Simulation summary

According to PBEsol, the (100) vanadium dioxide surface in P1̄ (4.6 Å slab) has an EA of 4.58 eV. At the PET-OMat-S (machine-learned potential) level, the (101̄0) FeCo₃Ni₈ surface in P3̄1m (3.7 Å slab) shows a surface energy γ of 2.47 J/m². At the mBEEF level, the (010) surface of Ag2SiTe3 in Imm2 (12.9 Å film) shows a workfunction of 4.93 eV. At the MACE-MPA-0 (machine-learned potential) level, Ba₂SiSe₄ in P2₁/m shows a volume per atom of 31.8 Å3/atom. According to HSE06, the neutral point defect Va(Ag) in AgSnF₆ in P1̄ (32 atoms per supercell, pure elements as reference) (remark: doubtful: it includes the strain energy of another functional's geometry) has a formation energy E_f of 3.70 eV. At the r²SCAN level, the point defect Te(Se) (next to 2 Hf and 1 V) in a sheet of HfVS₂Se₂ (1-in-12 replacement) shows an electronic density of states near the Fermi level (within about 0.4 eV) of 0.366 states/eV per atom, a DOS spin polarization near E_F of 69.95 %, a net spin magnetisation per cell of 6.62 Bohr magnetons and a highest spin magnetic moment among all atomic sites of 1.396 Bohr magnetons. At the PBEsol level, Ba₃Au₂Ge₄ in C2/m shows an electronic density of states near the Fermi level (within about 0.2 eV) of 0.579 states/eV per atom, a Voigt–Reuss–Hill shear modulus of 29.12 GPa, an E_Hill of 73.75 GPa, a Poisson's ratio (Hill) of 0.266, a polycrystalline longitudinal sound velocity of 3.510 km s⁻¹ and an isotropic aggregate V_S of 1.981 km s⁻¹. According to r²SCAN, the (110) In₃Se₄ surface in C2/m (3.8 Å slab) (remark: doubtful: a missing or small moment may come from starting with too little spin, or none) has an electronic density of states near the Fermi level (within about 0.2 eV) of 0.797 states/eV per atom. According to PBEsol, Au4SnGeSb2 in Imma has an a-axis lattice constant of 8.123 Å, a length of lattice vector b of 11.14 Å, a unit cell dimension c of 7.655 Å, a D_calc of 11.73 g/cm^3, an average nearest-neighbor distance of 2.736 Å and an average distance d_avg from Ge to the 6 nearest atoms of 2.688 Å. At the r2SCAN+rVV10 level, Ti₂Ni₉Sb in P4/mmm shows an electronic density of states near the Fermi level (within about 0.4 eV) of 0.463 states/eV per atom. At the r²SCAN level, the point defect P(Te) in Sc₂Pd₉Te in P4/mmm (1-in-4 replacement) shows an electronic density of states near the Fermi level (within about 0.4 eV) of 0.444 states/eV per atom. At the rVV10 level, Mo substituting for W (next to 5 S and 1 Te) in W3S4Te2 in Cm (1 in 9) shows a calculated width of the largest electronic gap close to E_F of 0.757 eV and a calculated energy of the lowest unoccupied state relative to the highest occupied state of 0.757 eV. According to DSH, the point defect As(Se) (site 2 of 5) in Sn₄S₃Se₅ in P3m1 (1-in-15 replacement) (remark: doubtful: a missing or small moment may come from starting with too little spin, or none) has a calculated width of the largest electronic gap close to E_F of 0.764 eV, a net spin magnetisation per cell of 0.000 Bohr magnetons and a highest spin magnetic moment among all atomic sites of 0.000 Bohr magnetons. At the r2SCAN+SOC level, a (001) slab of YLF (yttrium lithium fluoride) (5.3 Å slab) shows an ionization energy of 9.19 eV. According to optPBE-vdW, a (100) film of BaMgIn3 (about 7 Å thick, with Al for the outermost In) has a workfunction of 3.45 eV. According to OFR2, Fe₃Pt₂Ni₅ in P4/mmm has an electronic density of states near the Fermi level (within about 0.4 eV) of 1.042 states/eV per atom, a DOS spin polarization near E_F of -45.22 % and a highest spin magnetic moment among all atomic sites of 2.813 Bohr magnetons.